At the GGA-PBE level, Be4TeO7 in F-43m, #216 shows a D_calc of 4.08 g/cm^3, an E_hull (compound itself excluded from the hull) of -53 meV/atom and a cohesive energy (E_coh) of 5.40 eV/atom. In experiments on Be4TeO7 (F-43m), the density is 4.2 g/cm³ (cubic, powder, measured density).
At the GGA-PBE level, La3MnBi5 in P63/mcm shows a D_calc of 9.24 g/cm^3, an E_hull (compound itself excluded from the hull) of 88 meV/atom, a cohesive energy (E_coh) of 3.89 eV/atom and an electronic density of states at the Fermi level N(EF) of 0.50 per eV per atom.
According to GGA-PBE, EuRe4B4 in P42212 has a D_calc of 13.26 g/cm^3, an E_hull (compound itself excluded from the hull) of 10 meV/atom, a cohesive energy (E_coh) of 6.78 eV/atom and an electronic density of states at the Fermi level N(EF) of 0.62 per eV per atom.
According to r²SCAN, Li3AuO2 in Ibam has a D_calc of 6.57 g/cm^3, an E_hull (compound itself excluded from the hull) of 112 meV/atom and a cohesive energy (E_coh) of 3.78 eV/atom.
According to r²SCAN, zinc-blende AgI has a D_calc of 5.48 g/cm^3, an E_hull (compound itself excluded from the hull) of -81 meV/atom and a cohesive energy (E_coh) of 2.37 eV/atom. Measurements on it find a density of 5.67 g/cm³ (sphalerite). Measurements on AgI (phase not stated) find a cohesive energy of 108.3 kcal/mol (experimental atomization energy per formula unit).
At the r²SCAN level, ThTaO3(BO3) in Cmcm, #63 shows a D_calc of 7.25 g/cm^3, an E_hull (compound itself excluded from the hull) of 117 meV/atom and a cohesive energy (E_coh) of 7.36 eV/atom.
According to GGA-PBE, Ta4Os2B3 in Pmma, #51 has a D_calc of 16.31 g/cm^3, an E_hull (compound itself excluded from the hull) of 102 meV/atom, a cohesive energy (E_coh) of 8.08 eV/atom and an electronic density of states at the Fermi level N(EF) of 0.28 per eV per atom.
At the GGA-PBE level, Yb2NiSi in Amm2, #38 shows a D_calc of 8.33 g/cm^3, an E_hull (compound itself excluded from the hull) of 28 meV/atom, a cohesive energy (E_coh) of 3.67 eV/atom and an electronic density of states at the Fermi level N(EF) of 1.23 per eV per atom.
According to r²SCAN, PuB12 in Fm-3m, #225 has a D_calc of 5.95 g/cm^3, an E_hull (compound itself excluded from the hull) of -2 meV/atom, a cohesive energy (E_coh) of 6.24 eV/atom and an electronic density of states at the Fermi level N(EF) of 0.15 per eV per atom. When it is measured, the density is 5.842 g/cm³ (fcc).
At the r2SCAN+rVV10 level, ScHCl2 in P63/mmc, #194 shows a D_calc of 2.89 g/cm^3, an E_hull (compound itself excluded from the hull) of -7 meV/atom and a cohesive energy (E_coh) of 4.20 eV/atom.
At the r²SCAN level, BaLuCuS3 in Cmcm, #63 shows a D_calc of 5.83 g/cm^3 and a cohesive energy (E_coh) of 5.14 eV/atom.
At the r2SCAN+rVV10 level, ThSb2 in P4/nmm shows a D_calc of 8.94 g/cm^3, a cohesive energy (E_coh) of 4.91 eV/atom and an electronic density of states at the Fermi level N(EF) of 0.335 per eV per atom.
At the r²SCAN level, RbLi3TiO4 in P-1, #2 shows a D_calc of 3.55 g/cm^3, an E_hull (compound itself excluded from the hull) of 19 meV/atom and a cohesive energy (E_coh) of 4.88 eV/atom.
According to r²SCAN, B3O4F in Ama2 has a D_calc of 3.20 g/cm^3, an E_hull (compound itself excluded from the hull) of 54 meV/atom and a cohesive energy (E_coh) of 6.42 eV/atom.
At the rev-vdW-DF2 level, Ge2Sb2Te5 in P3m1, #156 shows a D_calc of 6.23 g/cm^3. In the lab, Ge2Sb2Te5 (phase not stated) shows a density of 6.15 g/cm³ (approximate).
At the r²SCAN level, VWO4 in P21212, #18 shows a D_calc of 7.79 g/cm^3, a cohesive energy (E_coh) of 6.38 eV/atom and an electronic density of states at the Fermi level N(EF) of 0.11 per eV per atom.